## Co6 Ti7(10-11) slab (R-3m, rhombohedral), 8.3 Å thick film
DFT-PBEsol results
DOS near EF (about ±0.2 eV): 1.390 states/eV per atom

## Al1 As1 B2 P2 (C2, monoclinic)
DFT (LDA) results
calculated widest band gap in the vicinity of the Fermi level: 0.533 eV
calculated E_LUMO − E_HOMO: 0.533 eV

## Ag3 Al1 Ba4 (Pmm2, orthorhombic)
GAM results
DOS near EF (about ±0.4 eV): 0.918 states/eV per atom

## Ca1 Ni4 Si4 Y1 (Cmmm, orthorhombic), substitutional Au impurity at the Ni site, on 1 of 12 sublattice sites
AM05 results
remark: doubtful: it includes the strain energy of another functional's geometry
substitutional energy: 0.7 eV

## Ag2 Al1 (C2/m, monoclinic)
DFT-PBEsol results
DOS near EF (about ±0.2 eV): 0.279 states/eV per atom

## Pt1 Se8 Sn2 V1 (P2/m, monoclinic), substitutional N impurity at the Se site (next to 1 Pt and 2 Sn), on 1 of 16 sublattice sites
HSE06+D3(BJ) results
remark: doubtful: the run may have ended in a false, metastable or unconverged electronic or spin state
net magnetic moment of the simulation cell (spin only): 1.514 μ_B

## orthorhombic LaYO3, substitutional H impurity at the O site (4-fold site), on 1 of 24 sublattice sites
DFT-r2SCAN results
net magnetic moment of the simulation cell (spin only): 1 μ_B
largest atomic spin magnetic moment: 0.092 μ_B

## C8 Ta5 Ti3 (R3m, rhombohedral), substitutional P impurity at the C site (site 2 of 8), P doping level: 4.17%
DFT-PBEsol results
DOS near EF (about ±0.4 eV): 0.297 states/eV per atom

## Sn1 Te2 (Pa-3, cubic), substitutional Sb impurity at the Te site, on 1 of 16 sublattice sites
DFT-r2SCAN results
lattice parameter a: 7.571 Å
average bond length at the dopant site (4 nearest neighbors): 2.996 Å
lattice volume change on a per-atom basis: -1.376 %

## Ir1 Rh3(111) slab (Pm-3m, cubic), 4.4 Å thick film
DFT-HSE06 results
workfunction: 5.3 eV

## Hf1 Zn3 Zr4 (P4/mmm, tetragonal), substitutional Ta impurity at the Zr site (next to 4 Hf, 4 Zn and 4 Zr), on 1 of 16 sublattice sites
HSE03 results
remark: doubtful: the cell may not be fully relaxed
DOS near EF (about ±0.4 eV): 0.677 states/eV per atom

## Mo1 N3 Ta2(110) slab (Pmc21, orthorhombic), 8.2 Å thick film
WC results
remark: doubtful: it includes the strain energy of another functional's geometry
specific surface energy: 2.6 J/m²

## Mg2Cu3Ga (P63/mmc)
DFT-HSE06 results
DOS near EF (about ±0.4 eV): 0.230 states/eV per atom

## As1 Hf1 Rh1(010) slab (Pnma, orthorhombic), 7.8 Å thick film
DFT-r2SCAN results
workfunction: 4.3 eV

## Mn1 O6 Y2 Zn1 (C2/m, monoclinic)
MS-PBEl results
largest atomic spin magnetic moment: 2.750 μ_B

## Ge5 Si2 (Cm, monoclinic)
v2-sregTM results
calculated widest band gap in the vicinity of the Fermi level: 0.516 eV
calculated E_LUMO − E_HOMO: 0.516 eV